Computed values

When Zn2Mg4S4TeSe in Cm, monoclinic (+3% shear, axes [001] and [010]) is calculated with M06-HF, the theoretical bandgap energy is 7.85 eV. We ran BEEF-vdW on SrClI in C2/m, monoclinic and found that its theoretical bandgap energy is 4.36 eV. We ran WC on Mg3STe2 in P-3m1 (+1% biaxial strain in the (10-10) plane) and found that its theoretical bandgap energy is 0.35 eV. When CuTiGe in P-62m, hexagonal is calculated with HSE06, the theoretical bandgap energy is 0.00 eV. When ZrAuIn in F-43m is calculated with LDA (VWN), the theoretical bandgap energy is 0.48 eV. We ran PBEsol+DMFT on Li2NbAsO6 in R-3 and found that its theoretical bandgap energy is 4.29 eV. We ran r2SCAN+rVV10 on ZnAu2Pd in I-4m2, tetragonal (same cell size and shape as NiAu2Zn) and found that its theoretical bandgap energy is 0.00 eV. We ran HSE06 on Hf3Rh6Zn2Ga in Immm (at 10 GPa) and found that its theoretical bandgap energy is 0.00 eV. When NiNa2Br5 in I4mm, tetragonal is calculated with PBE0 (remark: doubtful: the step to a band edge, which was taken from another method's bands, may not hold here), the theoretical bandgap energy is 1.12 eV. When Heusler ScCu2In in Fm-3m (+1% biaxial strain in the (001) plane) is calculated with r²SCAN, the theoretical bandgap energy is 0.00 eV. When CdCaCs2P2 in P-4m2, tetragonal is calculated with HSE06, the theoretical bandgap energy is 1.71 eV. We ran PBE0 on Ca2RbCsSb2 in P4mm, tetragonal and found that its theoretical bandgap energy is 2.80 eV. When CdAg2GeSe3Te in Cm, monoclinic (biaxially strained by +1.6% in the (010) plane) is calculated with HSEsol, the theoretical bandgap energy is 0.58 eV. When TaNb3AsBi3 in Pmm2 (+1.2% uniaxial strain along [010]) is calculated with HSE06, the theoretical bandgap energy is 0.00 eV. When InRaO6I in P312, trigonal is calculated with r2SCAN+D4, the theoretical bandgap energy is 2.85 eV. When CsBrF2 in P63/mmc, hexagonal is calculated with PBE0-1/3+SOC, the theoretical bandgap energy is 6.39 eV.